Computed values

compound  space group  case  theory  remark  base-10 logarithm of the number of vacancies per host atom needed to bind half of the carbon atoms at 100 °C  base-10 logarithm of the number of vacancies per host atom needed to bind half of the carbon atoms at 400 °C  base-10 logarithm of the number of vacancies per host atom needed to bind half of the carbon atoms at 800 °C
tantalum heminitride  P-31m  bound C–vacancy pair, with the vacancy on the N site,, lowest-energy N site  RPBE on rescaled r²SCAN geometries  not checked against measurements; the lowest interstitial has a host atom off its site, which may take a high barrier to reach; in the undisturbed crystal it would dissolve less, bind to vacancies more strongly and perhaps move faster  -28.2  -15.5  -9.6
Nb2N  P-31m  C trapped at a vacancy of N, the lowest of the inequivalent N sites  RPBE on rescaled r²SCAN geometries  not checked against measurements; the lowest interstitial has a host atom off its site, which may take a high barrier to reach; in the undisturbed crystal it would dissolve less, bind to vacancies more strongly and perhaps move faster  -25.9  -14.2  -8.8